DFT results

When the removal of one surface atom as H2O(g) on initially clean α-Al2O3(1-102) surface after adsorption of 6.6 HBr molecules per nm² (1.22 nm² cell) is calculated with RPBE//r2SCAN+rVV10 (remark: not checked against measurements; a rebuilt layer, which a real surface needn't reach; an upper bound), the E_removal (easiest site found, any ligands from the surface) is 1.65 eV. We ran HSE06//r2SCAN+rVV10 on the removal of one surface atom as SiF2(g) on silicon (111) surface, fully fluorine-terminated with one F per top Si atom, after adsorbing 6.9 F per nm² (1.15 nm² cell) (remark: not checked against measurements; a rebuilt layer, which a real surface needn't reach; an upper bound) and found that its E_removal (easiest site found, any ligands from the surface) is 1.67 eV. We ran rev-vdW-DF2//r2SCAN+rVV10 on the removal of one surface atom as RuF5(g) on bare Ru(10-10) following fluorine adsorption, 26.2 × 10¹⁴ cm⁻² F added (0.92 nm² cell) (remark: not checked against measurements; a rebuilt layer, which a real surface needn't reach; an upper bound; its electronic state is in doubt) and found that its E_removal (easiest site found, any ligands from the surface) is 2.08 eV. When the removal of one surface atom as InH(g) on H/InP(110) with 10.9 H atoms nm⁻² adsorbed on the originally clean surface (1.47 nm² cell) is calculated with rev-vdW-DF2//r2SCAN+rVV10 (remark: not checked against measurements; a rebuilt layer, which a real surface needn't reach; an upper bound), the E_removal (easiest site found, any ligands from the surface) is 2.66 eV. When the removal of one surface atom as H2O(g) on HCl-covered hexagonal La2O3(0001) (1.7 HCl per nm², starting from the bare surface) (1.20 nm² cell) is calculated with RPBE//r2SCAN+rVV10 (remark: not checked against measurements; an upper bound), the E_removal (easiest site found, any ligands from the surface) is 0.86 eV. When the removal of one surface atom as GeCl2(g) on Ge(100)-(2×1), with one H on each dimer atom, after replacing 1.6 H per nm² by Cl (1.28 nm² cell) is calculated with HSE06//r2SCAN+rVV10 (remark: not checked against measurements; an upper bound), the E_removal (easiest site found, any ligands from the surface) is 4.31 eV. When the removal of one surface atom as TiF4(g) on HF-covered tetragonal SrTiO3(001), SrO-terminated, at 14.9 HF per nm², starting from the bare surface (1.21 nm² cell) is calculated with HSE06//r2SCAN+rVV10 (remark: not checked against measurements; a rebuilt layer, which a real surface needn't reach; an upper bound), the E_removal (easiest site found, any ligands from the surface) is 4.92 eV. When the removal of one surface atom as CCl2(g) on diamond(100)-(2×1), with one H on each dimer atom, after replacing 7.9 H per nm² by Cl (1.01 nm² cell) is calculated with HSE06//r2SCAN+rVV10 (remark: not checked against measurements; an upper bound), the E_removal (easiest site found, any ligands from the surface) is 9.38 eV. When the removal of one surface atom as H2O(g) on InGaZnO4 (amorphous, initially bare) after HCl adsorption to a surface coverage of 3.4 per square nanometer (1.16 nm² cell) is calculated with rev-vdW-DF2//r2SCAN+rVV10 (remark: not checked against measurements; a rebuilt layer, which a real surface needn't reach; an upper bound; one patch of a glass that a learned potential made), the E_removal (easiest site found, any ligands from the surface) is 1.69 eV. We ran rev-vdW-DF2//r2SCAN+rVV10 on the removal of one surface atom as SiI3(g) on 4H-SiC(0001) with a full H monolayer on the surface Si atoms, after 9.2 nm⁻² of the H have been replaced by I (0.98 nm² cell) (remark: not checked against measurements; a rebuilt layer, which a real surface needn't reach; an upper bound; on the hexagonally stacked one of this polytype's two terraces) and found that its E_removal (easiest site found, any ligands from the surface) is 0.99 eV. When the removal of one surface atom as NH3(g) on NH2/H-terminated GaN(10-10) (NH2 on every top Ga, H on every top N) with 8.1 HCl nm⁻² adsorbed (0.99 nm² cell) is calculated with r2SCAN+rVV10 (remark: not checked against measurements; an upper bound), the E_removal (easiest site found, any ligands from the surface) is 0.71 eV. When the removal of one surface atom as GaCl3(g) on initially bare In0.5Ga0.5As(110), after adsorbing 4.1 Cl per nm² (1.46 nm² cell) is calculated with rev-vdW-DF2//r2SCAN+rVV10 (remark: not checked against measurements; a rebuilt layer, which a real surface needn't reach; an upper bound; the alloy is an ordered stand-in), the E_removal (easiest site found, any ligands from the surface) is 2.23 eV.